When gaseous CuCl(PH3) (name: chloro(phosphine)copper) is calculated with ωB97M-V//ωB97X-D3(BJ), the Cu-centred 4s character of the orbital holding the additional electron in the structurally relaxed anion is 24 %, the H-centred 1s character of the orbital holding the additional electron in the structurally relaxed anion is 23 %, the P-centred 3p character of the orbital holding the additional electron in the structurally relaxed anion is 18 %, the P-centred 3s character of the orbital holding the additional electron in the structurally relaxed anion is 6 %, the excess-electron MO fraction outside the free atoms' occupied AO shells (optimized anion) is 24 % and the RMS radius of the excess-electron orbital in the relaxed anion is 3.0 Å.